DFT results

interstitial O in amorphous In-Ga-Zn oxide (In:Ga:Zn = 1:1:4), at a site where it rests at charge 0 as a peroxide ion, with O bonded to Zn at 1.94 Å, Zn at 2.02 Å, Zn at 2.26 Å, and O bonded to In at 2.11 Å, In at 2.19 Å, Fermi level at the conduction band minimum, against ½O2; HISS (remark: a learned potential made the glass; not checked against measurements, and a related check on crystals missed; a single hole may be bound too weakly; one site in one model); energy of formation for charge state -1 0.54 eV
F on O's site in amorphous In-Zn oxide (In:Zn = 2:1), at an O site originally bonded to In at 2.09 Å, In at 2.22 Å, In at 2.25 Å, Zn at 2.47 Å, Fermi level at the conduction band minimum, against ½F2 and ½O2; HSE06 hybrid DFT (remark: a learned potential made the glass; not checked against measurements; one site in one model; includes a lasting rearrangement of the glass); energy of formation for charge state +1 -1.70 eV